DFT results

crystal, space group, case, method, remark, result, lab value
Cd3BeS2Se2, Cmm2, "neutral Cd on the Be site, periodic cell with 32 atoms", r2SCAN, -, calculated largest gap near E_F 1.694 eV; calculated occupied-unoccupied gap 1.694 eV, -
SnSSe, -, "As substituting for Se in a sheet, doped with 14.3% arsenic", HSE06, "doubtful: the k-mesh, or the interpolation on it, may be too coarse", calculated largest gap near E_F 1.162 eV; M_tot per cell 0.000 μB; largest local spin magnetic moment μ_spin 0.000 μB, -
inverse perovskite LiBaF3, -, "neutral F vacancy, periodic cell with 40 atoms", LDA, -, calculated largest gap near E_F 5.510 eV; calculated occupied-unoccupied gap 0.233 eV, undoped LiBaF3 (Pm-3m): band gap 9.8 eV
Mg2Zn3SeTe4, Cm, "neutral Te vacancy (site 4 of 4), periodic cell with 30 atoms", PBE, -, calculated largest gap near E_F 0.571 eV; calculated occupied-unoccupied gap 0.571 eV, -
wurtzite MgO, P6_3mc, "neutral Mg vacancy, periodic cell with 36 atoms", HSE06, -, calculated largest gap near E_F 3.618 eV; calculated occupied-unoccupied gap 0.016 eV; M_tot per cell 2 μB; largest local spin magnetic moment μ_spin 0.396 μB, "undoped MgO (Fm-3m): band gap 7.7 eV (direct, optical)"
Al7P6As, Cm, "neutral Al vacancy (site 3 of 7), periodic cell with 42 atoms", HSE06, -, calculated largest gap near E_F 1.043 eV; calculated occupied-unoccupied gap 0.460 eV; largest local spin magnetic moment μ_spin 0.278 μB, -
MoSeTe, P-6m2, "As substituting for Se, doped with 12.5% arsenic and biaxially strained by -0.75% in the (0001) plane", LDA, -, calculated largest gap near E_F 0.352 eV; calculated occupied-unoccupied gap 0.000 eV, -
ZrSiO4, C2, "Ga substituting for Si, doped with 16.7% gallium", PBE, -, calculated largest gap near E_F 2.892 eV; calculated occupied-unoccupied gap 1.050 eV, undoped ZrSiO4 (amorphous): band gap 6.0 eV
potassium iron selenide (KFeSe2), C2/c, "Cd substituting for Fe, on 1 of 8 sublattice sites", HSE06, -, calculated largest gap near E_F 1.414 eV; calculated occupied-unoccupied gap 0.166 eV; M_tot per cell 4 μB; largest local spin magnetic moment μ_spin 3.551 μB, -
NaNCO, R3m, "neutral Na vacancy, 52-atom cell", r²SCANh, -, calculated largest gap near E_F 5.527 eV; calculated occupied-unoccupied gap 0.000 eV; M_tot per cell 1 μB; largest local spin magnetic moment μ_spin 0.045 μB, -
Na3AsS4, I-43m, "Sn substituting for As, on 1 of 4 sublattice sites", PBEsol, -, calculated largest gap near E_F 1.490 eV; calculated occupied-unoccupied gap 0.000 eV, -
chalcopyrite AgGaS2, I-42d, "Zn substituting for Ga, 1 in 8", PBE, "doubtful: the moment doesn't fit the electron count, so bands are partly filled on this k-mesh", calculated largest gap near E_F 0.865 eV; calculated occupied-unoccupied gap 0.000 eV, "undoped AgGaS2 (chalcopyrite, I-42d): band gap 2.68 eV"